gaseous SBr, name: sulfur monobromide
functional: ωB97X-D3(BJ)
internuclear separation R(S–Br): 2.117 Å